Computed values

We ran DFT (r2SCAN) on the (015) surface plane of TaCo$_{2}$B$_{4}$ (space group Immm, No. 71) (no spin) and found that its surface formation energy is 2.98 J/m2.
We ran DFT (r2SCAN) on the (010) surface plane of BiCuS (space group Pnma, No. 62) and found that its surface formation energy is 0.35 J/m2.
When the (010) surface plane of Ti$_{3}$AlN (space group Cmcm, No. 63) is calculated with DFT (r2SCAN), the surface formation energy is 2.27 J/m2.
When the (111) surface plane of Pr$_{2}$GeAs (space group Cmcm, No. 63) is calculated with DFT (r2SCAN) (remark: perhaps lowered by a distortion), the surface formation energy is 0.75 J/m2.
We ran DFT (r2SCAN) on the (113) surface plane of Fe$_{5}$CoGa$_{2}$ (space group P-4m2, No. 115) and found that its surface formation energy is 2.06 J/m2.
When the (101) surface plane of Na$_{4}$Ge$_{2}$Te$_{5}$ (space group P-1, No. 2) is calculated with r2SCAN+rVV10, the surface formation energy is 0.30 J/m2.
When the (110) surface plane of LiAlTiO$_{4}$ (space group Imma, No. 74) is calculated with DFT (r2SCAN), the surface formation energy is 1.15 J/m2.
When the (013) surface plane of Sb$_{3}$AsS$_{6}$ (space group Pmc2$_{1}$, No. 26) is calculated with r2SCAN+rVV10, the surface formation energy is 0.28 J/m2.
We ran DFT (r2SCAN) on the (100) surface plane of NaMg$_{30}$AlO$_{32}$ (space group P4/mmm, No. 123) and found that its surface formation energy is 1.03 J/m2.
We ran DFT (r2SCAN) on the (110) surface plane of TaRu$_{2}$Pt (space group P4/mmm, No. 123) and found that its surface formation energy is 2.95 J/m2.
When the (101) surface plane of Y$_{2}$MgCu$_{2}$ (space group P4/mbm, No. 127) is calculated with DFT (r2SCAN), the surface formation energy is 1.23 J/m2.
When the (221) surface plane of Al$_{31}$Sn (space group Pm-3m, No. 221) is calculated with DFT (r2SCAN), the surface formation energy is 0.96 J/m2.
When the (112) surface plane of Pd$_{8}$Au$_{2}$Hg (space group C2/m, No. 12) is calculated with DFT (r2SCAN), the surface formation energy is 1.31 J/m2.
We ran DFT (r2SCAN) on the (100) surface plane of ZnGaAlSe$_{4}$ (space group I-4, No. 82) and found that its surface formation energy is 0.57 J/m2.
We ran DFT (r2SCAN) on the (130) surface plane of YTi$_{4}$N$_{6}$ (space group Cmcm, No. 63) and found that its surface formation energy is 1.39 J/m2.
When the (100) surface plane of Pb$_{2}$PtO$_{4}$ (space group Pbam, No. 55) is calculated with r2SCAN+rVV10, the surface formation energy is 0.57 J/m2.